First-principles data

formula; symmetry; system; theory; near-Fermi-level density of states (DOS, window half-width ≈ 0.4 eV) [states/eV per atom]; average in-plane stress (tensile positive) [GPa]
cubic Co₃S₄; No. 227; +1.5% biaxial strain in (001), no Poisson relaxation; PBE; 0.712; 4.232